First-principles data

According to r2SCAN on r2SCAN+rVV10 geometries, intact adsorbed Hf(MeCp)2Me(OMe) on dried amorphous SiO₂ surface with strained, exposed Si and a free OH density of 1.4 nm⁻² (adsorption density 0.69 nm⁻²) (remark: one small patch, and a learned potential made the glass; the surface is metastable, as it has a lower form) has a shift of the vacuum level by the adsorbate (relative to the adsorbate-free surface) of -0.51 eV.